Calculated properties

According to DFT (r2SCAN), germanium on the tin site in rutile SnO2 has a unpaired electrons (charge +1) of 1 and a unpaired electrons (charge 0) of 0.0.
According to r2SCAN+rVV10, copper on the gallium site in GaSb (remark: the spin is unsure) has a unpaired electrons (charge 0) of 0.0, a unpaired electrons (charge -1) of 1, a unpaired electrons (charge -2) of 0.0 and a local moment on the Cu atom (charge -1, in its PAW sphere) of 0.08 μB.
At the DFT (r2SCAN) level, a chlorine interstitial in cubic BAs (remark: the spin is unsure; a lower state may be missing) shows a unpaired electrons (charge +1) of 0.0, a unpaired electrons (charge 0) of 1 and a unpaired electrons (charge -1) of 0.0.
At the r2SCAN+rVV10 level, chromium on the boron site in h-BN shows a unpaired electrons (charge +1) of 2, a unpaired electrons (charge 0) of 3, a local moment on the Cr atom (charge +1, in its PAW sphere) of 1.80 μB and a local moment on the Cr atom (charge 0, in its PAW sphere) of 2.57 μB.
According to r2SCAN+rVV10, germanium on the sulfur site in CdI2-type HfS2 (remark: the spin is unsure) has a unpaired electrons (charge +4) of 0.0, a unpaired electrons (charge 0) of 2, a unpaired electrons (charge -1) of 1, a unpaired electrons (charge -2) of 0.0, a local moment on the Ge atom (charge 0, in its PAW sphere) of 0.55 μB and a local moment on the Ge atom (charge -1, in its PAW sphere) of 0.29 μB.
According to DFT (r2SCAN), a carbon interstitial in C-type Sc2O3 (remark: the spin is unsure; a lower state may be missing) has a unpaired electrons (charge +4) of 0.0, a unpaired electrons (charge +2) of 0.0, a unpaired electrons (charge +1) of 1, a unpaired electrons (charge 0) of 0.0 and a local moment on the C atom (charge +1, in its PAW sphere) of 0.34 μB.
According to DFT (r2SCAN), a chromium interstitial in ZnInGaO4 (space group R3m) (remark: a lower state may be missing; the guest may have taken a host atom's site) has a unpaired electrons (charge +5) of 1, a unpaired electrons (charge +4) of 2, a local moment on the Cr atom (charge +5, in its PAW sphere) of 1.01 μB and a local moment on the Cr atom (charge +4, in its PAW sphere) of 1.84 μB.
According to DFT (r2SCAN), a substitutional calcium dopant in diamond (C) (remark: the spin is unsure) has a unpaired electrons (charge +2) of 2, a unpaired electrons (charge +1) of 1, a unpaired electrons (charge -1) of 1, a unpaired electrons (charge -2) of 0.0, a local moment on the Ca atom (charge +2, in its PAW sphere) of 0.22 μB and a local moment on the Ca atom (charge +1, in its PAW sphere) of 0.12 μB.
At the DFT (r2SCAN) level, ruthenium on the scandium site in ordered Sc0.125Al0.875N (space group Cm) (an ordered alloy) (remark: the spin is unsure) shows a unpaired electrons (charge +3) of 2, a unpaired electrons (charge +2) of 1, a unpaired electrons (charge +1) of 0.0, a unpaired electrons (charge 0) of 1, a unpaired electrons (charge -2) of 3 and a local moment on the Ru atom (charge +3, in its PAW sphere) of 1.13 μB.
According to DFT (r2SCAN), Sn on W's site in WO3 (space group P21/c) has a unpaired electrons (charge +2) of 0.0, a unpaired electrons (charge +1) of 1, a unpaired electrons (charge 0) of 0.0 and a unpaired electrons (charge -2) of 0.0.
At the DFT (r2SCAN) level, boron on the oxygen site in hexagonal La2O3 (space group P-3m1) (on the 1a site with 6 La + 6 O neighbours at a mean 2.94 Å) (remark: the spin is unsure) shows a unpaired electrons (charge +5) of 0.0, a unpaired electrons (charge +1) of 2, a unpaired electrons (charge 0) of 3, a unpaired electrons (charge -1) of 2, a unpaired electrons (charge -2) of 1 and a unpaired electrons (charge -3) of 0.0.
At the DFT (r2SCAN) level, In on Si's site in Si2ON2 (space group Cmc21) shows a unpaired electrons (charge 0) of 1, a unpaired electrons (charge -1) of 0.0 and a unpaired electrons (charge -3) of 0.0.
At the DFT (r2SCAN) level, an aluminum interstitial in Dy2O3 (space group Ia-3) (remark: the spin is unsure; a lower state may be missing) shows a unpaired electrons (charge +3) of 0.0 and a unpaired electrons (charge +2) of 1.
At the DFT (r2SCAN) level, a chlorine interstitial in tetragonal GeO2 (remark: the spin is unsure; a lower state may be missing) shows a unpaired electrons (charge +3) of 0.0, a unpaired electrons (charge +2) of 1, a unpaired electrons (charge +1) of 0.0, a unpaired electrons (charge 0) of 1, a unpaired electrons (charge -1) of 0.0 and a local moment on the Cl atom (charge +2, in its PAW sphere) of 0.37 μB.
According to DFT (r2SCAN), nickel on the titanium site in anatase TiO2 (space group I41/amd) has a unpaired electrons (charge +3) of 1, a unpaired electrons (charge +2) of 0.0, a unpaired electrons (charge 0) of 0.0, a unpaired electrons (charge -1) of 1, a unpaired electrons (charge -2) of 2 and a local moment on the Ni atom (charge +3, in its PAW sphere) of 0.29 μB.
According to DFT (r2SCAN), lithium on the hafnium site in HfO2 (space group Pca21) (remark: the spin is unsure) has a unpaired electrons (charge 0) of 1, a unpaired electrons (charge -1) of 0.0, a unpaired electrons (charge -3) of 0.0 and a local moment on the Li atom (charge 0, in its PAW sphere) of 0.00 μB.
According to DFT (r2SCAN), As on F's site in α-AlF3 (space group R-3c) has a unpaired electrons (charge -2) of 0.0, a local moment on the As atom (charge +3, in its PAW sphere) of 0.43 μB, a local moment on the As atom (charge +1, in its PAW sphere) of 0.40 μB and a local moment on the As atom (charge -1, in its PAW sphere) of 0.41 μB.
According to r2SCAN+rVV10, carbon on the arsenic site in monoclinic As2Se3 (on the 4e site with 3 Se neighbours at a mean 2.42 Å) has a unpaired electrons (charge +1) of 0.0, a unpaired electrons (charge 0) of 1, a unpaired electrons (charge -1) of 0.0 and a local moment on the C atom (charge 0, in its PAW sphere) of 0.31 μB.
According to r2SCAN+rVV10, a titanium interstitial in InSb (remark: the spin is unsure; a lower state may be missing) has a unpaired electrons (charge +3) of 1, a unpaired electrons (charge +2) of 2, a unpaired electrons (charge +1) of 3, a local moment on the Ti atom (charge +3, in its PAW sphere) of 1.01 μB, a local moment on the Ti atom (charge +2, in its PAW sphere) of 1.47 μB and a local moment on the Ti atom (charge +1, in its PAW sphere) of 1.92 μB.
At the r2SCAN+rVV10 level, a zinc interstitial in AlSb (remark: the spin is unsure; a lower state may be missing) shows a unpaired electrons (charge +2) of 0.0, a unpaired electrons (charge +1) of 1, a unpaired electrons (charge 0) of 0.0 and a local moment on the Zn atom (charge +1, in its PAW sphere) of 0.21 μB.
According to DFT (r2SCAN), a chlorine interstitial in 4H-SiC (remark: the spin is unsure; a lower state may be missing) has a unpaired electrons (charge +1) of 0.0, a unpaired electrons (charge 0) of 1, a unpaired electrons (charge -1) of 0.0 and a local moment on the Cl atom (charge 0, in its PAW sphere) of 0.01 μB.
According to DFT (r2SCAN), Ba on Si's site in zinc-blende GeSi (space group F-43m) has a unpaired electrons (charge 0) of 0.0, a unpaired electrons (charge -1) of 1, a unpaired electrons (charge -2) of 0.0 and a local moment on the Ba atom (charge -1, in its PAW sphere) of 0.01 μB.
According to DFT (r2SCAN), nitrogen on the oxygen site in monoclinic Ga2O3 (on the 4i site with 3 Ga neighbours at a mean 1.87 Å) has a unpaired electrons (charge +1) of 0.0, a unpaired electrons (charge 0) of 1, a unpaired electrons (charge -1) of 0.0 and a local moment on the N atom (charge 0, in its PAW sphere) of 0.60 μB.
At the r2SCAN+rVV10 level, N on Se's site in 2H-MoSe2 (space group P63/mmc) shows a unpaired electrons (charge 0) of 1, a unpaired electrons (charge -1) of 0.0 and a local moment on the N atom (charge 0, in its PAW sphere) of 0.15 μB.